DFT results

When Al4NSb3 in I-42m (+4.5% uniaxial strain along [110]) is calculated with r2SCAN-L, the strain energy is 13.28 meV atom⁻¹ and the uniaxial stress (tension positive) is 4.076 GPa.

When monoclinic W2SnS3Se3 in Cm (+1.6% equibiaxial strain in (001), other strain components zero) is calculated with PET-OMat-S+D3(BJ) (machine-learned potential), the strain energy is 5.080 meV atom⁻¹ and the mean in-plane stress (negative in compression) is 2.343 GPa.

We ran DFT (PBEsol) on rhombohedral Al7P2As3Sb2 in R3m (+1.5% isotropic strain within the (10-10) plane) and found that its strain energy is 4.484 meV atom⁻¹ and its mean in-plane stress (negative in compression) is 1.982 GPa.

We ran r2SCAN+rVV10 on rhombohedral MgB2GeO6 in R-3 (+1.5% isotropic strain within the (11-20) plane) and found that its strain energy is 4.264 meV atom⁻¹ and its mean in-plane stress (negative in compression) is 5.119 GPa.

We ran r2SCAN meta-GGA on GeSiC2 in R3m (+0.5% uniaxial strain along [0001]) and found that its strain energy is 0.403 meV atom⁻¹ and its uniaxial stress (tension positive) is 2.337 GPa.

When hexagonal RbBrF2 in P63/mmc (+1% isotropic strain within the (0001) plane) is calculated with DFT (PBEsol), the strain energy is 0.222 meV atom⁻¹ and the mean in-plane stress (negative in compression) is 0.179 GPa.

We ran PET-OMAD-S (machine-learned potential) on tetragonal BaNiSn3 in I4mm (+2% isotropic strain within the (001) plane) and found that its strain energy is 6.075 meV atom⁻¹ and its mean in-plane stress (negative in compression) is 1.863 GPa.

When HP-bismuth trioxide (+1.6% equibiaxial strain in (0001), other strain components zero) is calculated with DFT (PBEsol), the strain energy is 2.912 meV atom⁻¹ and the mean in-plane stress (negative in compression) is 1.778 GPa.